* Ga vacancy near the interface between Al2O3 and As-terminated In0.5Ga0.5As(001), 5.4 Å into the In0.5Ga0.5As from interface 1, the upper As-terminated (001) face of In0.5Ga0.5As against Al2O3, at a site bonded to 4 As: TASK (remark: one site in one model; one charge is only metastable; the defect moves or rebonds away from this site; the same calculation in HSE06 missed its lab check) Fermi level position above the In0.5Ga0.5As VBM where the stable charge state changes between +3 and +2 -0.06 eV, Fermi level position above the In0.5Ga0.5As VBM where the stable charge state changes between +3 and +1 -0.28 eV, Fermi level position above the In0.5Ga0.5As VBM where the stable charge state changes between +2 and +1 -0.51 eV